First-principles data

- bare (110)-oriented tungsten surface, S atom (bonded to 4 W of the surface) of reacted SF4 (split into S (on W) and 4 × F (on W)), surface concentration Γ = 0.88 nm⁻²: PBEsol ΔSCF on r2SCAN+rVV10 geometries (remark: not checked against measurements; other products may be lower) S 2p3/2 BE shift from S with 4 bonded F neighbors in SF4 vapor (WF of the adsorbate-free surface added) -10.08 eV
- adsorbate-free In2O3(111) in the bixbyite structure, S atom (bonded to H and C, and to In of the surface; donating an H bond to O) of intact adsorbed EtSH, surface concentration Γ = 0.56 nm⁻²: PBEsol ΔSCF on r2SCAN+rVV10 geometries (remark: not checked against measurements; at best metastable, as a reacted form is lower) binding-energy shift ΔE_b of the S 2p3/2 photoelectron peak from that of S bound to H and C in gas-phase EtSH -0.33 eV
- bare Si0.5Ge0.5(100), with buckled dimers (p(2×2)), S atom (bonded to 2 H, and to Si of the surface) of intact adsorbed H2S, coverage 0.82 per nm²: PBEsol ΔSCF on r2SCAN+rVV10 geometries (remark: not checked against measurements; one random arrangement of the alloy; at best metastable, as a reacted form is lower) ΔE_B(S 2p3/2) relative to S bound to 2 H in H2S(g) -1.06 eV